{"formula": "SiO₂ (amorphous, 4.1 surface OH per nm²)", "case": "surface O atom (bonded to Si; accepting an H bond from N, accepting an H bond from O; 0.1 Å below the adsorbate-free surface's top heavy atom) beside reacted HNEt2 (turned into C4H12N (with H from the slab, with no bond to the surface)), adsorbed at a surface density of 0.69 × 10¹⁴ per cm²", "xc": "HSE06 ΔSCF on r²SCAN+rVV10 geometries", "remark": "its lab check passed, but had no case like this; one small patch, and a learned potential made the glass; the surface is metastable, as it has a lower form; other products may be lower", "core-level O 1s binding energy (from the vacuum level of the adsorbate-free surface, calibrated to one measured line) [eV]": 536.11, "core-level O 1s binding-energy shift (relative to the substrate's own line) [eV]": -2.06}
{"formula": "amorphous InGaZnO₄ with a low mass density of 5.24 g cm⁻³", "case": "O atom (neighbours Zn at 1.85 Å (which has 4 O), Zn at 1.96 Å (4 O), In at 2.04 Å (5 O)), quenched, defect-free, sample ID 4, 1 eV broadening applied, energy calibrant: measured ZnO peak", "xc": "LAK with a full core hole on r²SCAN geometries", "remark": "such values missed their lab check; a learned potential made the glass", "onset of the O K-edge absorption (where the cross-section reaches 0.25 Mb) [eV]": 531.17, "centroid of the O K-edge absorption (over 528 to 548 eV) [eV]": 538.77, "peak energy of the O K-edge absorption (1st of 2 peaks) [eV]": 534.5, "peak energy of the O K-edge absorption (2nd of 2 peaks) [eV]": 543.5}
{"formula": "3C-SiC (F-43m) with Sb on 0.926% of the Si sites (4.5×10²⁰ cm⁻³)", "case": "periodic array of neutral dopants, at the undoped r2SCAN lattice, no spin-orbit coupling", "xc": "TASK on r²SCAN geometries", "remark": "not checked against measurements", "number of free electrons per dopant": 1}
{"formula": "carbon", "sg": "No. 227", "case": "1/2[11̄0](111) slip, shuffle-type slip, 10×10²⁰ e⁻/cm³ of free carriers", "xc": "PBEsol on r²SCAN geometries", "remark": "not checked against measurements", "unstable stacking fault energy (relaxed only along the normal) [mJ/m²]": 8252}
{"formula": "formation of Si(OH)(NH₂)(SiH₃)₂ and SiH₄ from NH₃ and Si(OH)(SiH₃)₃ in aqueous solution", "case": "undissociated solutes at 1 mol L⁻¹ in pure water, no explicit solvent molecules", "xc": "ωB97M-V/SMD//B3LYP-D4", "remark": "checked against only a few measurements", "Gibbs energy of reaction at 25 °C [kJ/mol]": -60.9, "electronic energy of reaction [kJ/mol]": -54.1}
{"formula": "Ni(cyclo[CCHCHCHCH])(NO) adsorbed on Al/Ni-terminated NiAl(110)", "xc": "optB88-vdW//rev-vdW-DF2", "remark": "the same calculation in rev-vdW-DF2 missed its lab check", "formation energy (against Ni(s), CH4(g), NH3(g), H2O(g) and H2(g)) [eV]": 7.86}
{"formula": "PhSH adsorbed on Mo(110), with half a layer of O in threefold hollows (2×1)", "case": "coverage 0.89 per nm², intact", "xc": "rev-vdW-DF2", "shortest bond from adsorbate S to surface Mo [Å]": 2.63}
{"formula": "isolated Ge⁰–Nb⁰ atom pair", "case": "lowest-energy state found, with respect to the isolated atoms", "xc": "scalar-relativistic Hartree-Fock", "remark": "not checked against measurements", "interaction energy (2.2 Å apart) [eV]": 0.141}
{"formula": "TiN (100), bare", "case": "tetrakis(dimethylamido)hafnium adsorbed on a full inhibitor layer of 3-hexyne (bound by hexyne → C6H9* + ½ H2; 2.8 per nm²), less one molecule per cell,, lateral cell area: 1.78 nm²", "xc": "rev-vdW-DF2//r²SCAN+rVV10", "remark": "not checked against measurements; its electronic state is in doubt", "molecular adsorption energy (negative if bound) [eV]": -0.87}
{"formula": "amorphous In-Ga-Zn-O (In:Ga:Zn = 2:1:2)", "case": "O atom (bonded to 3 In at 2.07 to 2.20 Å), quenched structure 1, no defects", "xc": "r²SCAN with semicore states", "remark": "such values missed their lab check; a learned potential made the glass", "quadrupole coupling C_Q of ¹⁷O [MHz]": 4.27}
{"formula": "CHCHC(ads) → CHC(ads) + CH(ads) on TaSi₂(101̄2) with Si termination", "xc": "harmonic transition-state theory on rev-vdW-DF2", "remark": "this method missed its lab check on barriers; the surface itself rearranges; a much lower path may exist", "log10 of the forward rate constant in s⁻¹ (200 °C)": -5.6, "log10 of the forward rate constant in s⁻¹ (300 °C)": -2.3, "log10 of the forward rate constant in s⁻¹ (400 °C)": 0.0}
{"formula": "Zn and Sn co-doped wurtzite GaN (16.7% and 16.7% of cation sites, respectively)", "case": "fully relaxed, single Ga₃₂Zn₈Sn₈N₄₈ SQS", "xc": "r2SCAN", "remark": "not checked against measurements", "static permittivity perpendicular to c (at fixed strain)": 11.03, "static permittivity along c (at fixed strain)": 12.25}
{"formula": "unimolecular decomposition of the free AlFCl cation to Cl + AlF⁺", "xc": "ωB97M-V//ωB97X-D3(BJ)", "remark": "not checked against measurements", "dissociation energy at 0 K [eV]": 4.37}
{"formula": "GeCl₄ on O-precovered Ru(0001) (quarter monolayer, hcp hollows, 2×2 periodicity)", "case": "molecular adsorption, coverage 0.99 nm⁻²", "xc": "r²SCAN+rVV10", "remark": "at best metastable, as a reacted form is lower in r2SCAN+rVV10", "deformation energy of the surface [eV]": 0.03, "deformation energy of the adsorbate [eV]": 0.09, "interaction energy of the deformed adsorbate and surface [eV]": -1.04, "nonlocal dispersion term of the adsorption energy [eV]": -0.51, "zero-point energy change on adsorption [eV]": 0.01, "highest harmonic wavenumber of the adsorbate [cm-1]": 445}
{"formula": "pair of bare Cu(111) and, as its reference, amorphous HfO₂ with 6.7 OH/nm²", "case": "initial uptake of MoO2Cl2 with no inhibitor, precursor partial pressure 10 Pa", "xc": "transition-state theory on rev-vdW-DF2//r²SCAN+rVV10 (no better than guessing on published processes)", "remark": "this method missed its lab check on sticking probabilities; first steps on ideal surfaces, not a film's selectivity; one patch of a glass that a learned potential made; the limits are for a further step that takes 1 s or no time; this approach missed its lab check on selectivity", "lower limit of log10 of the uptake rate on Cu(111) over that on HfO2 (250 °C)": -6.0, "lower limit of log10 of the uptake rate on Cu(111) over that on HfO2 (400 °C)": -8.4, "lower limit of log10 of the uptake rate on Cu(111) over that on HfO2 (550 °C)": -9.5, "upper limit of log10 of the uptake rate on Cu(111) over that on HfO2 (250 °C)": 0.0, "upper limit of log10 of the uptake rate on Cu(111) over that on HfO2 (400 °C)": -0.1, "upper limit of log10 of the uptake rate on Cu(111) over that on HfO2 (550 °C)": -0.1}
{"formula": "cleavage of the Si–N bond of the silicon nitride cluster model Si(NH₂)₃-N(SiH₃)₂ by H₂SO₄ in aqueous solution", "case": "associative mechanism, 3 additional explicit waters, preformed etchant complex at 1 mol/L", "xc": "ωB97M-V/SMD//B3LYP-D4", "remark": "this method missed its lab check; probably overstates the barrier, as another protonated group would leave first; ωB97M-V's Si-N barriers are far below those from measured etch rates", "gas-phase electronic part of the Gibbs energy barrier at 25 °C [kJ/mol]": 110.2, "continuum solvation part of the Gibbs energy barrier at 25 °C [kJ/mol]": -20.5, "zero-point part of the Gibbs energy barrier at 25 °C [kJ/mol]": -11.5, "thermal enthalpy part of the Gibbs energy barrier at 25 °C [kJ/mol]": -4.1, "entropic (-TΔS) part of the Gibbs energy barrier at 25 °C [kJ/mol]": 9.2}
{"formula": "Ir(111) under a methylated silica monolayer that faces it with 2 methyl groups and 2 hydroxyl groups per Si8O12 cell", "case": "as a model for low-κ dielectrics", "xc": "r²SCAN+rVV10", "remark": "an idealized interface", "shortest Ir-C distance [Å]": 3.26, "shortest Ir-H distance [Å]": 2.66, "shortest Ir-O distance [Å]": 2.30, "shortest Ir-Si distance [Å]": 3.77, "work function including the monolayer's own dipole [eV]": 4.25, "Bader charge of the monolayer per cell [e]": -0.03}
{"formula": "Y-substituted m-phase Hf₀.₅Zr₀.₅O₂ (P21/c) with an Y cation fraction of 18.8% and a compensating O-vacancy fraction of 4.69%", "case": "fully relaxed, single Hf₁₃Zr₁₃Y₆O₆₁ SQS", "xc": "HSE06", "remark": "not checked against measurements", "shortest edge of the pseudocubic cell [Å]": 5.206, "middle edge of the pseudocubic cell [Å]": 5.215, "longest edge of the pseudocubic cell [Å]": 5.346}
{"formula": "(111) surface of cubic bixbyite In₂O₃, initially clean, following adsorption of 0.6 HCl nm⁻²", "case": "lateral cell area of 1.78 nm²", "xc": "r²SCAN+rVV10", "shift of the vacuum level from the unmodified surface (against the potential deep in the slab) [eV]": -0.03}
{"formula": "monoclinic HfO₂(1̄11) ALD starting surface with 2.3 terminal hydroxyls and 2.3 bridging hydroxyls (OH) per nm²", "case": "reaction O-H* + HfCp2Cl2 → O-Hf(C5H5)2Cl* + HCl (first ligand exchange), 1.31 nm² slab cell", "xc": "rev-vdW-DF2//r²SCAN+rVV10", "remark": "r2SCAN+rVV10 missed its lab check on barriers; a higher saddle may lie on the way; a lower path may exist; no saddle was found; the reference surface relaxed to a lower form; the surface rearranged as it relaxed", "activation barrier (from the start of the path) [eV]": 1.49}
{"formula": "an adatom of In on free-standing monolayer 1T-HfS2", "xc": "HSE06", "remark": "depends on the cell's size; not checked against measurements", "binding energy of the free neutral atom to the sheet (positive if bound) [eV]": 1.85}
{"formula": "gas-phase reaction V(O)Et3 → V(O)HEt2 + C2H4", "xc": "CCSD(T)//PBE0-D3(BJ)", "remark": "not checked against measurements", "reaction enthalpy at 298 K [kJ/mol]": 105.1}
{"formula": "hydrolysis of the Si-Si bond in SiH₂(OH)-SiH₂OH (a cluster model of silicon) in aqueous solution", "case": "associative route in pure H₂O, 3 explicit waters in addition to the reactants", "xc": "PBE0-D3(BJ)/SMD//B3LYP-D4", "remark": "this method missed its lab check", "Gibbs energy barrier at 25 °C (largest rise from the reactants or any minimum reached first) [kJ/mol]": 106.7, "log10 of the Eyring rate per bond in s⁻¹ (25 °C, in pure water)": -5.9}
{"formula": "4H-SiC", "sg": "P63mc", "case": "O on C's site next to a vacancy of Si, on the hexagonal site of C and the quasi-cubic site of Si, net spin 1 μB at charge -1 and 0 μB at charge -2", "xc": "r2SCAN", "remark": "this method missed its lab check", "transition level above valence band (-1/-2) [eV]": 1.98, "transition level below conduction band (-1/-2) [eV]": 0.63}